DFT results

| Formula | Symmetry | System | Method | Remark | Result |
|---|---|---|---|---|---|
| CGe<sub>3</sub>Si<sub>2</sub> | #44 | biaxial ε<sub>∥</sub> = +1%, (001) plane | HSE06 hybrid DFT | - | volume 18.1 Å³/atom |
| Au<sub>2</sub>LaZn<sub>2</sub> | #139 | uniaxially strained by +1% along [001] | MACE-MPA-0 (machine-learned potential) | - | volume 21.2 Å³/atom |
| Co<sub>6</sub>GaIn<sub>2</sub>Sc<sub>3</sub> | #12 | - | BEEF-vdW | - | volume 14.6 Å³/atom |
| ReS3TaTe | No. 156 | - | HSE06+D3(BJ) | - | density of states within about 0.2 eV of the Fermi level 0.453 states/eV per atom; shear modulus (Hill average) 48.64 GPa; Young's modulus (Hill average) 119.6 GPa; elastic constant C11 193.6 GPa; elastic constant C12 46.29 GPa; elastic constant C13 22.70 GPa |
| BAl2N3 | Cc | +2% biaxial strain in the (100) plane, other dimensions held | r2SCAN meta-GGA | - | mean distance to the nearest neighbour 1.702 Å; shortest distance from N to its first shell of neighbours 1.594 Å; longest distance from N to its first shell of neighbours 1.919 Å |
| Au<sub>2</sub>Pt<sub>3</sub>Rh<sub>3</sub>Zn<sub>4</sub> | #139 | uniaxially strained by -1.6% along [001] | DFT (PBEsol) | without LO-TO splitting | highest zone-center phonon frequency 245 cm-1 |
| Al<sub>2</sub>In<sub>3</sub>P<sub>4</sub>Sb | #160 | biaxial ε<sub>∥</sub> = +3%, (0001) plane | r2SCAN+rVV10 | doubtful: the gap is so narrow that the bands may be crossed or inverted | theoretical band gap 0.11 eV |
| PdGa5 | P-62m | - | r2SCAN meta-GGA | - | formation energy -0.05 eV/atom |
| AlFe<sub>2</sub>Zr<sub>2</sub> | #71 | uniaxially strained by -1.5% along [100] | DFT-LDA | - | density of states within about 0.2 eV of the Fermi level 0.766 states/eV per atom |
| ordered MoS<sub>0.25</sub>Te<sub>1.75</sub> | #156 | uniaxially strained by -3% along [0001] | rVV10 | - | lowest optical phonon at the zone centre (negative if imaginary) 18.21 cm⁻¹ |
| ClH<sub>4</sub>K<sub>5</sub> | #71 | keeping the Rb<sub>5</sub>H<sub>4</sub>Cl lattice | DFT (PBEsol) | - | lowest optical phonon at the zone centre (negative if imaginary) 32.87 cm⁻¹; mean electronic relative permittivity 2.631; long-wavelength refractive index (mean over directions) 1.622 |
| BaPtSnGe2 | I4mm | - | r2SCAN+SOC | - | volume 23.4 Å³/atom |
| S<sub>2</sub>SeTeZr<sub>2</sub> | #156 | biaxial ε<sub>∥</sub> = +0.5%, (0001) plane | LDA (VWN) | - | density of states within about 0.2 eV of the Fermi level 0.254 states/eV per atom |
| Ta2P | P-62m | - | DFT (PBEsol) | without LO-TO splitting | highest zone-center phonon frequency 467 cm-1 |
| Ba<sub>2</sub>LaO<sub>6</sub>Ru | #148 | uniaxially strained by -2% along [11-20] | r2SCAN meta-GGA | not the ground state; without LO-TO splitting | highest zone-center phonon frequency 741 cm-1 |
| BaMgOSr<sub>2</sub> | #123 | - | DFT (PBEsol) | - | density of states within about 0.4 eV of the Fermi level 0.690 states/eV per atom; shear modulus (Hill average) 20.23 GPa; Young's modulus (Hill average) 50.19 GPa; highest zone-centre vibration of the computed cell 200.2 cm⁻¹; Poisson's ratio (Hill average) 0.241; longitudinal speed of sound in a polycrystal 3.913 km/s |
| AgCuIn<sub>2</sub>Ni<sub>2</sub> | #156 | - | DFT (PBEsol) | - | density of states within about 0.2 eV of the Fermi level 0.472 states/eV per atom |
| HfNb<sub>4</sub> | #166 | - | r2SCAN+SOC | - | volume 18.7 Å³/atom |
| Hf<sub>2</sub>PtS<sub>8</sub>Zr | #12 | - | MACE-MPA-0 (machine-learned potential) | without LO-TO splitting | highest zone-center phonon frequency 317 cm-1 |
| Cd<sub>8</sub>S<sub>6</sub>SeTe | #6 | - | DFT-LDA | - | volume 25.8 Å³/atom |
| CsSbZn | #187 | - | PET-OMat-S+D3(BJ) (machine-learned potential) | - | volume 35.8 Å³/atom |
| C<sub>4</sub>SiTi<sub>2</sub>W | #156 | - | r2SCAN meta-GGA | - | volume 12.3 Å³/atom |
| Ga6AlAsSb6 | Imm2 | +0.5% uniaxial strain along [100] | r2SCAN meta-GGA | - | energy relative to the unstrained cell 0.203 meV/atom; uniaxial stress, positive in tension 0.464 GPa |
| TaNbW2 | Fm-3m | - | optB88-vdW | - | volume 17.0 Å³/atom |